Calculated properties

rev-vdW-DF2//r2SCAN+rVV10 predicts that the reaction O-H* + HfCl4 → O-HfCl3* + HCl at a full inhibitor layer of benzoic acid (bound by PhCOOH + OH* → C7H5O2* + H2O; 3.4 per nm²), less one molecule per cell, on amorphous SiO2 with 4.1×10¹⁴ OH/cm² (1.45 nm² supercell) (remark: not checked against measurements; one patch of a glass that a learned potential made; the slab has a lower form) has an apparent activation energy relative to the separated reactants of -0.22 eV, an activation barrier relative to the adsorbed state of 1.14 eV, a ΔETS = ETS(with inhibitor) − ETS(without inhibitor), best site on each surface of 0.25 eV, a reaction energy before product desorption, relative to the separated reactants of -0.23 eV and a reaction energy including product desorption, relative to the separated reactants of -0.50 eV.
rev-vdW-DF2//r2SCAN+rVV10 predicts that the reaction Hf(NMe2)4 → C8H23HfN4* + H* (by C-H scission; Hf(NMe2)4 = tetrakis(dimethylamido)hafnium) at a full inhibitor layer of aniline (bound by aniline → C6H6N* + ½ H2; 3.9 per nm²) on clean (100) facet of Cu (1.01 nm² supercell) (remark: not checked against measurements) has an apparent activation energy relative to the separated reactants of 1.21 eV, an activation barrier relative to the adsorbed state of 1.89 eV and a reaction energy before product desorption, relative to the separated reactants of 0.40 eV.
r2SCAN+rVV10 gives the reaction Hf(NMe2)4 → C8H23HfN4* + H* (by C-H scission; Hf(NMe2)4 = tetrakis(dimethylamido)hafnium) at a full inhibitor layer of phenol (bound by phenol → C6H5O* + ½ H2; 2.5 per nm²), less one molecule per cell, on clean (0001) facet of Ru (1.57 nm² supercell) (remark: not checked against measurements; an unconfirmed saddle) an apparent activation energy relative to the separated reactants of -0.54 eV, an activation barrier relative to the adsorbed state of 0.59 eV and a ΔETS = ETS(with inhibitor) − ETS(without inhibitor), best site on each surface of 3.03 eV.
r2SCAN+rVV10 predicts that the reaction [C5H7N2]* + Mo(CO)6 → [C5H7N2]Mo(CO)5* + CO at a full inhibitor layer of 1,3-dimethylimidazol-2-ylidene (bound by IMe → C5H7N2* + ½ H2; 3.4 per nm²) on TiN(100) (clean surface) (1.78 nm² supercell) (remark: not checked against measurements; from a constrained structure, not a true saddle) has an apparent activation energy relative to the separated reactants of 2.50 eV.
optB88-vdW//r2SCAN+rVV10 predicts that the reaction [C4H9S]* + HfCpCl3 → Cl* + [C4H9S]Hf(C5H5)Cl2 (HfCpCl3 = trichloro(cyclopentadienyl)hafnium) at a full inhibitor layer of butanethiol (bound by BuSH + OH* → C4H9S* + H2O; 3.3 per nm²), less one molecule per cell, on amorphous HfO2 with 6.7 OH per nm² (1.19 nm² cell) (remark: not checked against measurements; an unconfirmed saddle; one patch of a glass that a learned potential made) has an apparent activation energy relative to the separated reactants of -0.32 eV and an activation barrier relative to the adsorbed state of 1.23 eV.
r2SCAN+rVV10 predicts that the reaction HfCp(NMe2)3 → Hf(C5H5)(NMe2)2* + NMe2* (HfCp(NMe2)3 = (cyclopentadienyl)tris(dimethylamido)hafnium) at a full inhibitor layer of butyltrihydroxysilane (bound by Si(nBu)(OH)3 → SiC4H11O3* + ½ H2; 5.4 per nm²), less one molecule per cell, on clean (110) facet of W (1.48 nm² supercell) (remark: not checked against measurements; from a constrained structure, not a true saddle; the reference layer relaxed to a lower form) has an apparent activation energy relative to the separated reactants of 7.92 eV, an activation barrier relative to the adsorbed state of 8.67 eV and a ΔETS = ETS(with inhibitor) − ETS(without inhibitor), best site on each surface of 10.88 eV.
optB88-vdW//r2SCAN+rVV10 predicts that the reaction Ru(PhEt)(Et-chd) → Ru(PhEt)* + Et-chd (with further changes of bonds; Ru(PhEt)(Et-chd) = (1-ethyl-1,4-cyclohexadiene)(ethylbenzene)ruthenium) on OH/4H-SiC(0001) (one OH on every first-layer Si) (0.98 nm² supercell) (remark: r2SCAN+rVV10 missed its lab check on barriers; a lower path may exist; from a constrained structure, not a true saddle; on the hexagonally stacked one of this polytype's two terraces) has an apparent activation energy relative to the separated reactants of 1.48 eV.